Computed values

| Formula | Case | Method | Remark | Thermodynamic threshold (T = 0 K) [eV] |
|---|---|---|---|---|
| the gas-phase dissociative electron attachment e⁻ + GeH2(NHMe2) → GeH(NHMe2)⁻ (as loosely held pieces) + H | - | r²SCAN-D4//ωB97X-D3(BJ) | not checked against measurements | 2.50 |
| gas-phase dissociative electron attachment e⁻ + Rh(hfac) → Rh + hfac⁻ | hfac: hexafluoroacetylacetonato | PBE0-D3(BJ)//ωB97X-D3(BJ) | not checked against measurements; a ground state's spin is unsure; an atom's spin-orbit lowering may be too small | -0.34 |
| gas-phase DEA reaction FeH2(CO)4 + e⁻ → FeH(CO)4⁻ + H | - | r²SCAN-D4//ωB97X-D3(BJ) | not checked against measurements; the double hybrid and the other functionals disagree | -0.05 |
| electron-attachment-induced OH loss from gas-phase BCl2(OH) giving BCl2⁻ | - | CCSD(T)//ωB97X-D3(BJ) | not checked against measurements | 4.86 |